Computed values

[DFT-PBEsol] Zn3Se2Te (No. 119) (remark: doubtful): mean electronic dielectric constant ε_∞ = 8.231, directionally averaged lattice thermal conductivity κ_L at room temperature = 11.39 W m-1 K-1, κ_lat ⊥ c at room temperature = 12.70 W m-1 K-1, Tr(κ_L)/3 at room temperature with zero isotopic mass variance = 11.83 W m-1 K-1, isotropically averaged refractive index n(λ → ∞) = 2.869
[DFT-PBEsol] BeZnTeS (Cm): mean electronic dielectric constant ε_∞ = 7.358, isotropically averaged refractive index n(λ → ∞) = 2.713
[DFT (r2SCAN)] Cs2K2NaLi3Te4 (No. 42): mean electronic dielectric constant ε_∞ = 4.073, isotropically averaged refractive index n(λ → ∞) = 2.018
[DFT (r2SCAN)] KAuS2 (No. 127): mean electronic dielectric constant ε_∞ = 5.971, isotropically averaged refractive index n(λ → ∞) = 2.444
[DFT-PBEsol] Al4GeO8 (C2/m): mean electronic dielectric constant ε_∞ = 3.261, isotropically averaged refractive index n(λ → ∞) = 1.806
[r²SCAN+D3(BJ)-ATM] Ag2GaBSSe3 (No. 1): mean electronic dielectric constant ε_∞ = 7.631, isotropically averaged refractive index n(λ → ∞) = 2.763
[DFT (r2SCAN)] Ba3Sr3P3ICl2 (No. 8): mean electronic dielectric constant ε_∞ = 4.987, isotropically averaged refractive index n(λ → ∞) = 2.233
[DFT (r2SCAN)] NaLiZnSeS (No. 8): mean electronic dielectric constant ε_∞ = 4.684, isotropically averaged refractive index n(λ → ∞) = 2.164
[DFT-PBEsol] MgCd3Se3S (No. 160) (remark: doubtful): mean electronic dielectric constant ε_∞ = 6.530, isotropically averaged refractive index n(λ → ∞) = 2.555
[r²SCAN+D3(BJ)] Lu2NbPO8 (No. 111): mean electronic dielectric constant ε_∞ = 4.141, isotropically averaged refractive index n(λ → ∞) = 2.035, birefringence (n_e − n_o) = 0.094
[DFT-PBEsol] AlGa3P4 (No. 38): mean electronic dielectric constant ε_∞ = 9.550, isotropically averaged refractive index n(λ → ∞) = 3.090
[DFT-PBEsol] RbMg4SbBi2 (No. 123), on the lattice of CsMg4SbBi2 (remark: doubtful: two programs disagree under PBEsol): mean electronic dielectric constant ε_∞ = 10.74, isotropically averaged refractive index n(λ → ∞) = 3.277
[DFT (r2SCAN)] SrTiP2O8 (C2/m), on the lattice of SrHfP2O8: mean electronic dielectric constant ε_∞ = 3.290, isotropically averaged refractive index n(λ → ∞) = 1.814
[DFT (LDA)] NaLi2N9 (No. 12): mean electronic dielectric constant ε_∞ = 2.696, isotropically averaged refractive index n(λ → ∞) = 1.642
[r²SCAN+D3(BJ)] Zn4S2SeTe (No. 6): mean electronic dielectric constant ε_∞ = 6.255, isotropically averaged refractive index n(λ → ∞) = 2.501
[DFT-PBEsol] ScTlGeBr6 (No. 149), on the lattice of ScTlGeCl6: mean electronic dielectric constant ε_∞ = 5.535, isotropically averaged refractive index n(λ → ∞) = 2.353
[DFT (r2SCAN)] Ba2ICl3 (Cm): mean electronic dielectric constant ε_∞ = 3.164, isotropically averaged refractive index n(λ → ∞) = 1.779
[DFT-PBEsol] CuAl3As2Se2 (No. 115) (remark: doubtful): mean electronic dielectric constant ε_∞ = 9.093, isotropically averaged refractive index n(λ → ∞) = 3.015
[DFT (r2SCAN)] MgZn7S2O6 (No. 156): mean electronic dielectric constant ε_∞ = 4.455, isotropically averaged refractive index n(λ → ∞) = 2.111
[r²SCAN+D3(BJ)-ATM] Zn2GeO4 (No. 121): mean electronic dielectric constant ε_∞ = 3.350, isotropically averaged refractive index n(λ → ∞) = 1.830, birefringence (n_e − n_o) = 0.014; vs experiment: Zn2GeO4 (R-3): refractive index 1.802 (at 589 nm, greatest principal value)
[DFT (r2SCAN)] CsRbHgGeSe4 (I-4): mean electronic dielectric constant ε_∞ = 5.677, isotropically averaged refractive index n(λ → ∞) = 2.383
[r²SCAN+D3(BJ)] Ca2Sn3O8 (C2/m): mean electronic dielectric constant ε_∞ = 3.442, isotropically averaged refractive index n(λ → ∞) = 1.855
[PBEsol+D3(BJ)-ATM] MgHfIrGa (F-43m) (remark: doubtful): mean electronic dielectric constant ε_∞ = 18.51, isotropically averaged refractive index n(λ → ∞) = 4.302
[DFT-PBEsol] RbScF2BrCl (No. 139): mean electronic dielectric constant ε_∞ = 2.893, isotropically averaged refractive index n(λ → ∞) = 1.701, birefringence (n_e − n_o) = 0.176
[DFT (r2SCAN)] AgBSe2 (C2/c): mean electronic dielectric constant ε_∞ = 6.625, isotropically averaged refractive index n(λ → ∞) = 2.574
[EV93] Cs2AgGaF6 (No. 225): mean electronic dielectric constant ε_∞ = 2.488, isotropically averaged refractive index n(λ → ∞) = 1.577, birefringence (n_e − n_o) = 0.000
[DFT (r2SCAN)] SbAsN6 (No. 146), +1.5% uniaxial strain along [11-20] (remark: doubtful): mean electronic dielectric constant ε_∞ = 8.995, isotropically averaged refractive index n(λ → ∞) = 2.999
[DFT (r2SCAN)] Rb2PdH4 (P42/mnm): mean electronic dielectric constant ε_∞ = 2.703, isotropically averaged refractive index n(λ → ∞) = 1.644, birefringence (n_e − n_o) = 0.022
[r²SCAN+D4] Mg2TeSe (P4/mmm): mean electronic dielectric constant ε_∞ = 6.629, isotropically averaged refractive index n(λ → ∞) = 2.575
[DFT-PBEsol] Rb4Pd2SeS3 (No. 8): mean electronic dielectric constant ε_∞ = 5.910, isotropically averaged refractive index n(λ → ∞) = 2.431
[r²SCAN+D3(BJ)-ATM] Ca2MgSe3 (No. 71): mean electronic dielectric constant ε_∞ = 5.370, isotropically averaged refractive index n(λ → ∞) = 2.317
[DFT-PBEsol] BeCd2Se3 (P3m1) (remark: doubtful): mean electronic dielectric constant ε_∞ = 7.348, directionally averaged lattice thermal conductivity κ_L at room temperature = 2.776 W m-1 K-1, κ_lat ⊥ c at room temperature = 2.928 W m-1 K-1, Tr(κ_L)/3 at room temperature with zero isotopic mass variance = 2.820 W m-1 K-1, isotropically averaged refractive index n(λ → ∞) = 2.711